DFT results

Calculations on Mn substituting for Si at the 90° Shockley partial in silicon (Fd-3m) (Burgers vector 1/6⟨112⟩, line along ⟨110⟩, glide plane (111), core structure: glide set, with the single-period reconstruction, one defect per 15.4 Å of line) with r²SCAN yield a distance between Mn and its closest neighboring atom at the core, charge 0 of 2.41 Å, a Löwdin Q(Mn), core site, charge state 0 of 0.86 e, a Hirshfeld magnetic moment of Mn at the dislocation core in charge state 0 of 3.46 μ_B, a lowest-energy site to core center distance (q = 0) of 0.9 Å and an excess Voronoi cell volume in the defect-free core at its preferred segregation site (charge state 0) of -1.2 %.
With r²SCAN, we obtain for Mn_Al substitutional defect in the Al core of a 60° full dislocation in aluminum arsenide (F-43m) (Burgers vector 1/2⟨110⟩, line along ⟨110⟩, glide plane (111), core structure: glide set, with a 5/7 ring and a single period, one defect per 16.1 Å of line) a nearest-neighbour distance of Mn in the bulk, charge state -1 of 2.51 Å, a q_Löwdin(Mn), bulk, defect charge -1 of 1.09 e and a Hirshfeld-projected atomic moment of manganese in the bulk for defect charge -1 of 4.40 μ_B.